{"compound": "trigonal SnTe2", "space_group": "P-3m1, #164", "system": "neutral V_Te center, 27-atom cell", "method": "rVV10", "remark": "doubtful", "average DOS within approximately ±0.4 eV of the Fermi level [states/eV per atom]": 0.585}
{"compound": "Mo3Pt2Cu3", "space_group": "P-4m2", "system": "neutral Cu vacancy (next to 4 Cu, 4 Mo and 4 Pt), 32-atom cell", "method": "hybrid DFT (HSE06)", "average DOS within approximately ±0.4 eV of the Fermi level [states/eV per atom]": 0.460}
{"compound": "tetragonal CoSn2", "space_group": "I4/mcm, #140", "system": "Bi_Co center, 1 in 8", "method": "AM05", "average DOS within approximately ±0.4 eV of the Fermi level [states/eV per atom]": 0.650}
{"compound": "Sr2Pd4SnSb3", "space_group": "P-4m2", "method": "r²SCAN+SOC", "average DOS within approximately ±0.4 eV of the Fermi level [states/eV per atom]": 0.459}
{"compound": "tetragonal ZrRu2Si2", "space_group": "I4/mmm, #139", "method": "DFT (r2SCAN)", "average DOS within approximately ±0.4 eV of the Fermi level [states/eV per atom]": 0.388, "Voigt–Reuss–Hill shear modulus [GPa]": 90.79, "Hill Young's modulus EH [GPa]": 236.9, "single-crystal elastic constant C11 [GPa]": 319.4, "single-crystal elastic constant C12 [GPa]": 156.3, "single-crystal elastic constant C13 [GPa]": 135.8}
{"compound": "TaW2Mo2Si10", "space_group": "I4/mmm", "system": "Sn substituting for Si (next to 5 Si, 1 Ta and 4 W), 5% Sn", "method": "DFT (r2SCAN)", "average DOS within approximately ±0.4 eV of the Fermi level [states/eV per atom]": 0.169}
{"compound": "SrMg2Pt", "space_group": "R3m", "system": "In substituting for Mg (site 2 of 2), 25% In", "method": "DFT (r2SCAN)", "average DOS within approximately ±0.4 eV of the Fermi level [states/eV per atom]": 0.519}
{"compound": "trigonal Ca3CuIn3Si2", "space_group": "P31m, #157", "system": "neutral V_Si center, 27-atom cell", "method": "DFT-LDA", "average DOS within approximately ±0.4 eV of the Fermi level [states/eV per atom]": 0.320}
{"compound": "tetragonal Ti3Rh2Au", "space_group": "P4/mmm, #123", "method": "hybrid DFT (HSE06)", "average DOS within approximately ±0.4 eV of the Fermi level [states/eV per atom]": 0.462, "degree of spin polarisation around EF [%]": 5.78, "highest spin moment of any atom [Bohr magnetons]": 1.031}
{"compound": "hexagonal Ti4N2PSb", "space_group": "P-6m2, #187", "method": "DFT-LDA", "average DOS within approximately ±0.4 eV of the Fermi level [states/eV per atom]": 0.558}
{"compound": "hcp Ni", "system": "Ir_Ni center, 6.25% Ir", "method": "DFT (PBEsol)", "average DOS within approximately ±0.4 eV of the Fermi level [states/eV per atom]": 1.628, "degree of spin polarisation around EF [%]": -57.24, "net spin magnetisation per cell [Bohr magnetons]": 9.966, "highest spin moment of any atom [Bohr magnetons]": 0.712}
{"compound": "In3GaS4Te2", "space_group": "Cm", "system": "neutral In vacancy (site 3 of 3), 30-atom cell", "method": "DFT (PBEsol)", "average DOS within approximately ±0.4 eV of the Fermi level [states/eV per atom]": 0.156}
{"compound": "Nb", "space_group": "Fd-3m", "method": "HISS", "average DOS within approximately ±0.4 eV of the Fermi level [states/eV per atom]": 0.794}
{"compound": "cubic Mn3Si", "space_group": "Fm-3m, #225", "method": "SOGGA", "remark": "doubtful", "average DOS within approximately ±0.4 eV of the Fermi level [states/eV per atom]": 0.945, "degree of spin polarisation around EF [%]": 67.51, "highest spin moment of any atom [Bohr magnetons]": 2.287, "observed": "ordered moment = 1.72 μB (D0_3, for Mn, 4.2 K, C site)"}
{"compound": "Mg6Sn5Bi", "space_group": "C2/m", "system": "neutral Mg vacancy (next to 2 Bi, 4 Mg and 6 Sn), 24-atom cell", "method": "r²SCAN+rVV10", "average DOS within approximately ±0.4 eV of the Fermi level [states/eV per atom]": 0.377}
{"compound": "orthorhombic Ag2CuAl4", "space_group": "Imm2, #44", "system": "neutral V_Ag center (next to 2 Ag, 9 Al and 1 Cu), 35-atom cell", "method": "HISS", "average DOS within approximately ±0.4 eV of the Fermi level [states/eV per atom]": 0.282}
{"compound": "MgAu6Ag", "space_group": "P-6m2", "method": "BEEF-vdW", "average DOS within approximately ±0.4 eV of the Fermi level [states/eV per atom]": 0.294}
{"compound": "orthorhombic Ba2CuGa3Al4", "space_group": "C222, #21", "method": "SOGGA", "average DOS within approximately ±0.4 eV of the Fermi level [states/eV per atom]": 0.371}
{"compound": "orthorhombic TcBr3", "space_group": "Pmmn, #59", "system": "neutral V_Br center (site 3 of 4), 32-atom cell", "method": "MGGAC", "average DOS within approximately ±0.4 eV of the Fermi level [states/eV per atom]": 0.839}
{"compound": "monoclinic PtCd2Ag2", "space_group": "Cm, #8", "method": "WC", "average DOS within approximately ±0.4 eV of the Fermi level [states/eV per atom]": 0.316}
{"compound": "Fe2Pt3Ni3", "space_group": "F222", "method": "vdW-DF2", "average DOS within approximately ±0.4 eV of the Fermi level [states/eV per atom]": 1.051, "degree of spin polarisation around EF [%]": -52.40, "highest spin moment of any atom [Bohr magnetons]": 2.925}
{"compound": "cubic IrPtGe", "space_group": "F-43m, #216", "method": "rev-vdW-DF2", "average DOS within approximately ±0.4 eV of the Fermi level [states/eV per atom]": 0.344}
{"compound": "tetragonal HfCoPt2", "space_group": "P4/mmm, #123", "system": "Au_Pt center, 12.5% Au", "method": "DFT (r2SCAN)", "average DOS within approximately ±0.4 eV of the Fermi level [states/eV per atom]": 0.384, "degree of spin polarisation around EF [%]": -65.88, "net spin magnetisation per cell [Bohr magnetons]": 2.663, "highest spin moment of any atom [Bohr magnetons]": 1.009}
{"compound": "orthorhombic NiPS", "space_group": "Pca2_1, #29", "system": "neutral S_P center, 24-atom cell", "method": "optB88-vdW", "average DOS within approximately ±0.4 eV of the Fermi level [states/eV per atom]": 0.585}